When the band of the bend of CH bonded to two C and Hf (the 2nd highest in wavenumber of 6 such; 2 modes per cell) at the reacting site before the step O-Hf(C5H5)2Cl* + H2O → O-Hf(C5H5)2(OH)* + HCl (earlier: HfCp2Cl2 binds at O-H and loses Cl as HCl) on (101)-oriented alpha-cristobalite SiO2 with 4.9 Q3 Si-OH surface sites per nm² (1.6 nm² supercell) is calculated with rev-vdW-DF2 (remark: such values missed their lab check in r2SCAN+rVV10), the intensity-weighted band center in the harmonic approximation is 1247 cm⁻¹.